First-principles data

DFT-PBEsol predicts that NiBiP (Pca21) has a D(E) averaged from about 0.4 eV below to about 0.4 eV above EF of 0.461 states/eV per atom.
DFT (LDA) predicts that a two-dimensional (2D) nanosheet of VSnS4 (C2/m) (1-layer slab) has a D(E) averaged from about 0.2 eV below to about 0.2 eV above EF of 0.460 states/eV per atom, a spin polarisation in the vicinity of the Fermi level of 62.46 % and a maximum local spin moment of 0.892 μ_B.
DFT-PBEsol predicts that antimony on the tellurium site (Sb(Te)) in Hg2STe (R3m) (1 of 7 replaced) has a substitution energy of 0.8 eV.
DFT (r2SCAN) predicts that Sn3SeTe2(10-10) (P-3m1) (film 3.8 angstroms in thickness) (remark: doubtful: it includes the strain energy of another functional's geometry) has an E_surf of 0.5 J/m^2.
optB88-vdW gives Ni2Cu3(001) (Immm) (film 6.2 angstroms in thickness) (remark: doubtful: the run may have ended in a false, metastable or unconverged electronic or spin state) a vacuum work function of 5.0 eV.
SCAN predicts that YAl3P2N2 (Cm) has a direction-averaged hole mass mh (harmonic mean) of 0.535 m_0.
DFT-PBE gives Fe2PtPd(110) (Pmmm) (film 6.6 angstroms in thickness) a magnetic moment per atom of 1.7 μ_B/atom.
DFT-PBE predicts that Ta2VC3(001) (Immm) (film 4.6 angstroms in thickness) has a vacuum work function of 4.1 eV.